Calculated properties

HSE06 predicts that a defect pair of C on the O site and C on the O site in HfZrO4 (HZO) in Pc (polar orthorhombic phase, Hf and Zr in alternate (001) planes, charge -1, spin 1/2, on the O site with 2 Hf and 2 Zr at a mean 2.19 Å and the O site with 2 Hf and 2 Zr at a mean 2.19 Å, about C1 symmetry, nucleus: Hf with 6 O at 2.04 to 2.28 Å and 1 C at 2.48 Å, 3.55 Å from the atom with the most spin, mean of 2 alike) (remark: hardly checked against measurements for such a metal; this charge is never the stable one; the orbital term is left out, and may be large; the isotropic part lacks core polarization) has a smallest-magnitude principal value of the ¹⁷⁷Hf hyperfine tensor of 72.4 MHz, a principal component of A(¹⁷⁷Hf) with the second-largest magnitude of 74.6 MHz and a largest-magnitude principal value of the ¹⁷⁷Hf hyperfine tensor of 90.0 MHz.
HSE06 gives F-for-S substitution in suspended single-layer GeS with puckered (phosphorene-like) structure (remark: the same atoms are lower as another defect; such values missed their lab check) a (0/−) thermodynamic transition level above the valence band edge of 1.58 eV, a (0/−) thermodynamic transition level below the conduction band edge of 0.87 eV and a position of the 0/-1 defect transition level relative to E_vac of -4.01 eV.
r2SCAN molecular dynamics predicts that the recoil ejection of HfF from the surface of rearranged form of bare monoclinic HfO2(001), then modified (O replaced by 2 F: 11.4 per nm²) (kick along the outward normal to the group HfF as a whole with ligands that it shared with its neighbours, which has 2 Hf-O, 4 Hf-F and 1 F-Hf bonds to the surface and whose Hf lies 1.22 Å below the highest atom, 1.06 nm² cell at 0 K, one trajectory after a recoil of 20.23 eV, the departing fragment being the kicked atoms with any ligands that hung on them, less any that have broken away) (remark: may be off, as the trajectory didn't conserve energy well) has a sum of the atomic-sphere magnetic moments of the departing fragment at 13.36 fs of 0.00 μB, a sum of the atomic-sphere magnetic moments of the departing fragment at 24.59 fs of 0.00 μB, a sum of the atomic-sphere magnetic moments of the departing fragment at 39.11 fs of 0.00 μB, a sum of the atomic-sphere magnetic moments of the departing fragment at 55.69 fs of 0.00 μB, a sum of the atomic-sphere magnetic moments of the departing fragment at 76.81 fs of 0.00 μB and a sum of the atomic-sphere magnetic moments of the departing fragment at 101.27 fs of 0.00 μB.
TASK on r2SCAN geometries gives S-substituted SnO2 (P42/mnm, 1.04% of the O sublattice, dopant concentration 5.7×10²⁰ cm⁻³) (neutral dopants in periodic images, cell of undoped host at r2SCAN, C_s, no SOC) (remark: not checked against measurements; another form is close in energy, and other methods may prefer it) a host-core-aligned shift of the valence band maximum (VBM) with doping of -0.049 eV, a remaining spectral weight at the top of the valence band of 86 %, a VBM weight on S of 2.5 %, a ΔE_C on doping (host-core aligned) of 0.049 eV, a conduction-band-edge spectral weight after doping of 99 % and a proportion of the CBM wavefunction residing on S of 0.7 %.
RPBE//rev-vdW-DF2 gives atomic I adsorbed on Ni/Si-terminated NiSi(111) precovered with 0.6 iPr-dad per nm² (1.54 nm² cell, iPr-dad: 1,4-diisopropyl-1,4-diazabutadiene) (remark: the same calculation in rev-vdW-DF2 missed its lab check on clean surfaces) an adsorption energy (negative values indicate binding) of -2.36 eV.
r2SCAN gives the C vacancy at the C core of the Frank partial of vacancy type in SiC (silicon carbide) in P63mc (4H polytype, b = 1/4[0001], line direction ⟨11-20⟩, fault plane (0001), lowest-energy core found, one defect every 12.3 Å along the line) a distance from the dislocation core center to the most stable site, q = 0 of 1.7 Å and an excess Voronoi volume of its most stable site in the clean dislocation core, for charge state 0 of -0.4 %.
LAK on r2SCAN+rVV10 geometries gives P-doped 2H-WSe2 (P63/mmc) with 1% of Se sites substituted (3.2×10²⁰ cm⁻³) (bulk layered structure, periodically repeated neutral impurities, r2SCAN+rVV10 lattice of the pure host, spin-orbit coupling not included) (remark: the same calculation in HSE06 missed its lab check; the sampled k-points may miss some valleys) an optical mass of the pristine host at the same hole density with compensating jellium of 0.828 m0 and an unscreened plasma energy of the undoped host at the same hole concentration with a jellium background of 0.733 eV.
HSE06 on r2SCAN+rVV10 geometries predicts that polar orthorhombic (Pca21) HfO2 with Ba on 6.25% of the cation sites and Mo on 6.25% of the cation sites (stress-free, one quasi-random Hf28Ba2Mo2O64 cell, uniform polarization reversal through the tetragonal structure) (remark: not checked against measurements; the tetragonal structure is distorted) has a ferroelectric switching energy barrier of 3.4 meV per formula unit.
r2SCAN predicts that vacancy-mediated Sc diffusion in Au (gold) in Fm-3m (replacing gold, with a gold-site vacancy as its partner) has a Bader atomic charge of scandium in the transition-state configuration of 1.77 e, a magnetic moment of Sc at the transition state of 0 μB, a saddle-point relaxation volume of -2.5 Å³ and a shortest Sc–Au separation in the transition-state geometry of 2.69 Å.
RPBE gives a single Ru adatom on the Cu(100) surface alloy with 25 at.% Sn in the outermost layer (remark: not checked against measurements; a lower site may have been missed; the adatom is metastable, as it's lower once it enters or rearranges the surface; it may sink or react before it hops; the adatom is partly embedded, or the surface buckles under it; the added element's arrangement is assumed) an adatom migration barrier for hopping in the most favorable direction of 0.224 eV.
HSE06-D3(BJ) gives the band of the wag of NH2 bonded to Hf and Si (mixed with the rock of NH2 bonded to Si; Si-N stretch of NH2 bonded to Si; the lower in wavenumber of 2 such; one mode per cell) at the reacting site after the step N-H* + HfCl4 → N-HfCl3* + HCl on (101) surface of α-cristobalite SiO2 with 4.9 NH2 groups per nm² (in-plane cell area of 1.6 nm²) (remark: not checked against measurements; one of several forms of this termination; the product may have lower forms) an integrated IR absorption intensity per cell, polarised along the surface normal of 11 km/mol.
DLPNO-CCSD(T)/CBS//B3LYP-D4 plus ωB97M-V/SMD solvation predicts that the aqueous cleavage of the Si-O bond of Si(OH)3-OC2H5 (a cluster model of deposited SiO2) by HF (3 further explicit waters, etchant at 1 mol/L, associative path) (remark: this method missed its lab check) has a Gibbs free energy of the reactant complex relative to the separated reactants at 25 °C of 19.1 kJ/mol, a G(TS1) − G(separated reactants) for Si–F formation at 25 °C of 73.8 kJ/mol, a relative Gibbs energy of intermediate 1 (adduct, 25 °C, separated reactants = 0) of 56.4 kJ/mol, a Gibbs energy ΔG of the 2nd intermediate (addition complex) relative to the infinitely separated reactants at 25 °C of 18.7 kJ/mol, a Gibbs free energy change from the isolated reactants to transition state 3 (silicon–oxygen bond scission) at 25 °C of 22.2 kJ/mol and a G(product complex) − G(separated reactants) at 25 °C of -8.9 kJ/mol.
PBEsol on rescaled r2SCAN geometries gives Cl trapped at a vacancy of N in Nb2N (diniobium nitride) in P-31m (most favorable of the nonequivalent N sites, Cl in 6-fold Nb coordination, counting the cost of creating the vacancy, chemical potentials of Cl from gaseous Cl2 and of N from its elemental phase) (remark: not checked against measurements) a solution energy without ZPE correction of 5.00 eV and a solution energy E_sol with r²SCAN ZPE of 5.05 eV.
DD-RSH-CAM predicts that B on the P site in InAl3P4 in P-43m (alloy with ordered site occupancies) has a r_min(B–Al), charge state q = -1 of 2.12 Å, a displacement of B from the lattice site in charge state -1 of 0.10 Å, a r_min(B–Al), charge state q = -2 of 2.08 Å and a displacement of B from the lattice site in charge state -2 of 0.03 Å.
rev-vdW-DF2//r2SCAN+rVV10 gives the reaction HBr(g) → HBr(surface, split or whole) on (001) surface of monoclinic WO3, bare at first, then loaded with 5.5 HBr per nm² (surface area of 1.08 nm² per cell) (remark: not checked against measurements) a coverage-averaged reaction energy, 0 → this coverage of -0.77 eV and a mean differential reaction energy over the coverage step from 3.7 per nm² to this coverage of -0.69 eV.
rev-vdW-DF2 gives SiHI2/TaSi2(10-12) (Si termination, CH3 precoverage 7.9 nm⁻²) (in-plane cell area 1.53 nm²) (remark: the surface itself rearranges; the layer has a lower arrangement that the search missed) a q_Bader(ads) of -0.56 e, an adsorption-induced work function shift Δφ of 0.71 eV and a wavenumber of the stiffest harmonic adsorbate mode of 2107 cm⁻¹.